Calculations on Co2HfSi (cobalt hafnium silicide) (space group P63/mmc, no. 194) with r2SCAN yield a K0 of 183 GPa.
With r2SCAN, we obtain for Sr2Pt intermetallic (space group Pnma, no. 62) a K0 of 23 GPa.
Calculations on Cd2TeSe (space group P-4m2, no. 115) with r²SCAN+rVV10 yield a K0 of 48 GPa.
Calculations on Na7Li (space group P4/mmm) with r2SCAN yield a K0 of 8 GPa.
Calculations on Ni7CuGe2Si2 (space group Pm, no. 6) with r2SCAN yield a K0 of 192 GPa.
Calculations on Ca3TeSe2 (space group P-3m1) with r²SCAN+rVV10 yield a K0 of 49 GPa.
With r²SCAN+rVV10, we obtain for Mg4In4SiTe12 (space group I-4, no. 82) a K0 of 29 GPa.
With r2SCAN, we obtain for Ni3In4 intermetallic (space group C2/m, no. 12) a K0 of 89 GPa.
With r2SCAN, we obtain for LaHfO3F (space group Cc, no. 9) a K0 of 128 GPa.
With r²SCAN+rVV10, we obtain for Pt4AlTe4Br3 (space group P-3m1, no. 164) a K0 of 18 GPa.
Calculations on Nb4Co5Sb5 (niobium cobalt antimonide) (space group I-4, no. 82) with r²SCAN+rVV10 yield a K0 of 157 GPa.
Calculations on OsIrSiP3 (space group Pm, no. 6) with r2SCAN yield a K0 of 210 GPa.